crystal, space group, theory, result
monoclinic C4H14Cl2N2O, C2/c, r2SCAN+rVV10, electron effective mass along b 0.61 m₀; effective electron mass at 5° to the ab-plane normal 0.69 m₀; electron m* at 5° relative to the a axis 1.1 m₀
rhombohedral Bi3Sb, R3m, r2SCAN+rVV10, C_abs/V of a small sphere in water (400–700 nm) 6.8 μm²/μm³; C_abs/V of a small sphere in water (700–1350 nm) 2.0 μm²/μm³